DFT-PBEsol gives Ba2BiTaO6 in R-3 (+0.8% biaxial strain in the (10-10) plane) (remark: doubtful: the cells may differ in a second way, such as a distortion that only some of them made, so their differences needn't come from the stated change) an average volume per atom of 15.7 A^3/atom.